DFT results

Calculations on holes in Na6WP4 (P6_3mc, No. 186) with HSE06 with spin–orbit coupling yield a maximum power factor divided by relaxation time at 300 K of 17 ×10¹⁰ W/(m K² s), a maximum power factor divided by relaxation time at 600 K of 24 ×10¹⁰ W/(m K² s) and a maximum power factor divided by relaxation time at 900 K of 31 ×10¹⁰ W/(m K² s).
With r2SCAN meta-GGA, we obtain for NaZnP (P4/nmm) an average volume per atom of 18.6 Å3/atom.
With r2SCAN with spin–orbit coupling, we obtain for holes in CaCrO4 (I41/amd) a S at carrier concentration 1e+18 cm⁻³ and T = 600 K of 836 μV/K, a S at carrier concentration 1e+19 cm⁻³ and T = 600 K of 638 μV/K, a S at carrier concentration 1e+20 cm⁻³ and T = 600 K of 441 μV/K and a S at carrier concentration 1e+21 cm⁻³ and T = 600 K of 251 μV/K.
With r2SCAN with spin–orbit coupling, we obtain for electrons in BaLaGaS4 (P2_1/m, No. 11) a S at carrier concentration 1e+18 cm⁻³ and T = 900 K of -589 μV/K, a S at carrier concentration 1e+19 cm⁻³ and T = 900 K of -391 μV/K, a S at carrier concentration 1e+20 cm⁻³ and T = 900 K of -201 μV/K and a S at carrier concentration 1e+21 cm⁻³ and T = 900 K of -54 μV/K.
Calculations on holes in Ba5Sb2OSe (P4/mmm, No. 123) with r2SCAN with spin–orbit coupling (remark: The undoped crystal's own electrons and holes change the coefficient by 10 μV/K or more up to 10¹⁸ per cm³ at 900 K, and the second set's often at heavier doping and lower temperature too. Those values hang on the gap, and on giving electrons and holes the same relaxation time. r2SCAN usually makes a gap too narrow. HSE06 gives these bands a gap of 0.94 eV) yield a S at carrier concentration 1e+18 cm⁻³ and T = 600 K of 469 μV/K, a S at carrier concentration 1e+19 cm⁻³ and T = 600 K of 274 μV/K, a S at carrier concentration 1e+20 cm⁻³ and T = 600 K of 103 μV/K and a S at carrier concentration 1e+21 cm⁻³ and T = 600 K of 52 μV/K.
With HSE06 with spin–orbit coupling, we obtain for holes in HgBeS2 (Pna2_1, No. 33) a S at carrier concentration 1e+18 cm⁻³ and T = 600 K of 652 μV/K, a S at carrier concentration 1e+19 cm⁻³ and T = 600 K of 455 μV/K, a S at carrier concentration 1e+20 cm⁻³ and T = 600 K of 265 μV/K and a S at carrier concentration 1e+21 cm⁻³ and T = 600 K of 115 μV/K.
Calculations on electrons in Ca2ZnN2 (I4/mmm, No. 139) with HSE06 with spin–orbit coupling yield a maximum power factor divided by relaxation time at 300 K of 21 ×10¹⁰ W/(m K² s), a maximum power factor divided by relaxation time at 600 K of 40 ×10¹⁰ W/(m K² s) and a maximum power factor divided by relaxation time at 900 K of 60 ×10¹⁰ W/(m K² s).
Calculations on holes in SmAlGe (I4_1md, No. 109) with HSE06 hybrid DFT yield a S at carrier concentration 1e+18 cm⁻³ and T = 600 K of 7 μV/K, a S at carrier concentration 1e+19 cm⁻³ and T = 600 K of 12 μV/K, a S at carrier concentration 1e+20 cm⁻³ and T = 600 K of 50 μV/K and a S at carrier concentration 1e+21 cm⁻³ and T = 600 K of 63 μV/K.
Calculations on In6S7 (P2_1/m, No. 11) (at 300 K) with r2SCAN meta-GGA yield a lattice thermal conductivity (k_L) of 0.68 W m⁻¹ K⁻¹, a lattice thermal conductivity without isotope scattering of 0.68 W m⁻¹ K⁻¹, a lattice thermal conductivity κ_L for 100 nm grains of 0.64 W m⁻¹ K⁻¹, a lattice heat diffusivity of 0.41 mm²/s, an isochoric heat capacity per unit volume of 1.66 MJ/(m³ K) and a heat-capacity-weighted mean anharmonic linewidth relative to frequency (%) of 6.0.
Calculations on Ba4Se3S (R-3m, No. 166) with r2SCAN+rVV10 and r2SCAN yield a vibrational frequency with the highest IR intensity of 112 1/cm, an integrated intensity of the strongest infrared absorption band of 720 km/mol, a sum of IR intensities of 1893 km/mol and a highest polar LO phonon frequency of 234 1/cm.
With r2SCAN+U, we obtain for VP2O7 (Fdd2, No. 43) a lattice vibrational free energy at 50 K of 99 meV/atom, a lattice vibrational free energy at 100 K of 98 meV/atom, a lattice vibrational free energy at 200 K of 90 meV/atom, a lattice vibrational free energy at 298 K of 77 meV/atom, a lattice vibrational free energy at 600 K of 7 meV/atom and a lattice vibrational free energy at 1000 K of -137 meV/atom.
With r2SCAN meta-GGA, we obtain for BaAlSi5O2N7 (P1, No. 1) a d_NN(Si–O) of 1.62 Å, a d_NN(Si–N) of 1.68 Å, a d_NN(Al–O) of 1.77 Å and a d_NN(Ba–N) of 2.73 Å.